Simulation summary

formula & system & theory & remark & ΔE$_{seg}$ (reference: most stable solute site in bulk Cu, negative = segregation favored) [eV] \\
\hline
Ni transport along the coincidence interface of Cu(111) with β-Si$_{3}$N$_{4}$(0001) & 9:1 surface unit cells, twist angle 0°, in-plane strain in Si$_{3}$N$_{4}$ of -0.3% and -0.3% & DFT-r2SCAN & this method missed its lab check; an idealized interface & -0.31 \\
germanium diffusing along a symmetric Σ3 (111)[1$\bar{1}$0] tilt boundary in FCC copper & - & RPBE & the same calculation in r2SCAN missed its lab check & 0.00 \\
Ge diffusion along the coincidence interface between Cu (111) and the N-terminated (0001) face of WC-type TaN & 4:3 surface unit cells, twist angle 30°, in-plane strain in TaN of -0.6% and -0.6% & DFT-PBEsol & the same calculation in r2SCAN missed its lab check; an idealized interface & -0.05 \\
O diffusion along the coincidence interface of Cu(001) with TiN(001) & 13:9 surface unit cells, twist angle 33.7°, in-plane strain in TiN of 1.5% and 1.5% & RPBE & the same calculation in r2SCAN missed its lab check; an idealized interface & -1.94 \\
Ag diffusion along the coincidence interface of Cu(111) with two sheets of graphene & lattice-matched at 12:13 surface cells with a 16.1° twist, mismatch strain of -1.5% and -1.5% taken up by graphene & RPBE+D4 & the same calculation in r2SCAN missed its lab check; an idealized interface; its electronic state is unsure; its dispersion energy is unsure & -0.64 \\
interface diffusion of H along the Cu(111)‖3C-SiC(111) coincidence interface (Si-terminated 3C-SiC) & 13:9 surface unit cells, twist angle 13.9°, in-plane strain in SiC of -1.4% and -1.4% & DFT-r2SCAN & this method missed its lab check; an idealized interface & -0.15 \\
F interface diffusion at the Cu(111) ∥ Ru(0001) CSL interface & 13:12 coincidence cell, rotation angle 16.1°, Ru strained by -2.7% and -2.7% & RPBE & the same calculation in r2SCAN missed its lab check; an idealized interface & -0.38 \\